Computed values

| Formula | Space group | System | Functional | Remark | Result | experimental value |
|---|---|---|---|---|---|---|
| Cd₂MgTe₃ | Cmc2₁, No. 36 | ε_[001] = -0.75%, uniaxial | PBEsol | doubtful | mean clamped-ion dielectric constant 7.301; directionally averaged long-wavelength refractive index 2.702 | - |
| BaCu2O4 | I41/a | - | PBEsol | doubtful | mean clamped-ion dielectric constant 10.01; Tr(κL)/3 at 300 K 6.360 W/(m K); 300 K lattice thermal conductivity (LTC) transverse to the c axis 6.625 W/(m K); lattice contribution to the c-axis thermal conductivity at 300 K 5.830 W/(m K); lattice thermal conductivity (κxx + κyy + κzz)/3 at 300 K with one isotope per element 6.390 W/(m K); directionally averaged long-wavelength refractive index 3.163 | - |
| ordered In₀.₂Ga₀.₈N | I4̄m2, No. 119 | - | PBEsol | doubtful | mean clamped-ion dielectric constant 6.758; directionally averaged long-wavelength refractive index 2.599 | - |
| Al₂Ga₂PAs₃ | Fmm2, No. 42 | biaxial ε∥ = -0.75%, (001) plane | PBEsol | doubtful | mean clamped-ion dielectric constant 10.83; directionally averaged long-wavelength refractive index 3.291 | - |
| Ga₂CdSe₄ | P4̄2m, No. 111 | - | HLE16 | - | mean clamped-ion dielectric constant 5.505; directionally averaged long-wavelength refractive index 2.346 | Ga2CdSe4 (I-4): electronic permittivity 6.7 (in the basal plane) |
| Ba2GaSbO6 | Fm-3m | - | r2SCAN+D3(BJ) | doubtful | mean clamped-ion dielectric constant 4.510; directionally averaged long-wavelength refractive index 2.124 | - |
| Al₂La₂Se₃S | Cm, No. 8 | - | PBEsol | doubtful | mean clamped-ion dielectric constant 14.57; directionally averaged long-wavelength refractive index 3.818 | - |
| Y₂OS₂ | Ibam, No. 72 | - | PBEsol | doubtful | mean clamped-ion dielectric constant 6.596; directionally averaged long-wavelength refractive index 2.568 | - |
| TiCaO₃ | R3̄, No. 148 | - | LDA | - | mean clamped-ion dielectric constant 4.789; directionally averaged long-wavelength refractive index 2.188; extraordinary minus ordinary refractive index -0.252 | TiCaO3 (Pnma): electronic permittivity 6 (square of refractive index), refractive index 2.35 (average index); TiCaO3 (perovskite, orthorhombic, Pnma): size of the birefringence 0.002 (single crystal, at 589 nm) |
| OsYNaH₆ | F4̄3m, No. 216 | under 12 GPa pressure | LDA | - | mean clamped-ion dielectric constant 5.704; directionally averaged long-wavelength refractive index 2.388; extraordinary minus ordinary refractive index 0.000 | - |
| RbMgAuSe2 | Cmme | on the lattice of RbMgAuTe2 | r²SCAN | - | mean clamped-ion dielectric constant 4.044; directionally averaged long-wavelength refractive index 2.011 | - |
| ScK₂SbTe₃S | Pm, No. 6 | +2.4% uniaxial deformation along [001], cell otherwise fixed | r2SCAN+D3(BJ)-ATM | - | mean clamped-ion dielectric constant 8.177; directionally averaged long-wavelength refractive index 2.860 | - |
| stannite InCuZn₂S₄ | - | - | r2SCAN+D3(BJ)-ATM | doubtful | mean clamped-ion dielectric constant 6.552; directionally averaged long-wavelength refractive index 2.560 | - |
| NbTaSc₂O₈ | P2, No. 3 | - | r2SCAN+D3(BJ) | - | mean clamped-ion dielectric constant 4.827; directionally averaged long-wavelength refractive index 2.197 | - |
| VLiCdO₄ | Cmcm, No. 63 | under 5 GPa pressure | LDA | - | mean clamped-ion dielectric constant 4.232; directionally averaged long-wavelength refractive index 2.057 | - |
| Zn₂CdMgS₄ | Cm, No. 8 | - | r2SCAN+D4 | - | mean clamped-ion dielectric constant 4.986; directionally averaged long-wavelength refractive index 2.233 | - |
| RbCa2O6At | R-3 | on the lattice of RbSr2O6At | PBEsol | doubtful | mean clamped-ion dielectric constant 3.763; directionally averaged long-wavelength refractive index 1.940 | - |
| Al2S2Se | Imm2 | - | HLE16 | - | mean clamped-ion dielectric constant 4.213; directionally averaged long-wavelength refractive index 2.053 | - |
| SnMg₂GeN₄ | I4̄, No. 82 | - | AK13 | - | mean clamped-ion dielectric constant 4.781; directionally averaged long-wavelength refractive index 2.187; extraordinary minus ordinary refractive index 0.104 | - |
| MgCd4S2Se3 | R3m | - | r²SCAN | doubtful | mean clamped-ion dielectric constant 5.661; directionally averaged long-wavelength refractive index 2.379 | - |
| PNO | P32 | - | AM05 | - | mean clamped-ion dielectric constant 3.434; directionally averaged long-wavelength refractive index 1.853; extraordinary minus ordinary refractive index 0.034 | - |
| rock salt BaO | Fm3̄m, No. 225 | under 4 GPa pressure | PBEsol | - | mean clamped-ion dielectric constant 4.323; directionally averaged long-wavelength refractive index 2.079; extraordinary minus ordinary refractive index 0.000 | BaO (Fm-3m) at ambient pressure: refractive index 1.98 (at 589 nm, made by fusion); BaO (rocksalt, Fm-3m) at ambient pressure: electronic permittivity 3.83 |
| Zn4S2SeTe | Pm | -1.6% uniaxial strain along [100] | PBEsol | doubtful | mean clamped-ion dielectric constant 7.131; directionally averaged long-wavelength refractive index 2.670 | - |
| GaInLi₂Te₄ | I4̄, No. 82 | under 8 GPa pressure | PBEsol | - | mean clamped-ion dielectric constant 8.098; directionally averaged long-wavelength refractive index 2.846; extraordinary minus ordinary refractive index 0.022 | - |